First-principles data

Task: estimate the PBEsol on HSE06 geometries result for Ag(In) in bixbyite diindium trioxide [Ia-3] (charge -1, spin 1/2, on the In site with 6 O at a mean 2.19 Å, about C2 symmetry, nucleus: In with 6 O at 2.09 to 2.22 Å, 3.43 Å from the atom with the most spin, mean of 2 alike).
Answer: quadrupole coupling eQVzz/h of ¹¹⁵In 145 MHz and net spin on the atom (in its Voronoi cell) 0.000 electrons

Q: What does DFT-HSE06 give for Zn(Ga)–W(In) in indium gallium zinc oxide [P2/m] (Ga and Zn ordered in rows, charge 0, spin 1, on the In site with 6 O at a mean 2.19 Å, about Cs symmetry, nucleus: In with 6 O at 2.14 to 2.21 Å, 3.32 Å from the atom with the most spin, mean of 2 alike) (remark: sensitive to the k-mesh)?
A: The quadrupole coupling eQVzz/h of ¹¹⁵In is 158 MHz, the field-gradient asymmetry η is 0.53, the net spin on the atom (in its Voronoi cell) is 0.020 electrons, the net s spin on the atom (in its PAW sphere) is 0.019 electrons, the net p spin on the atom (in its PAW sphere) is 0.005 electrons and the net d spin on the atom (in its PAW sphere) is 0.001 electrons.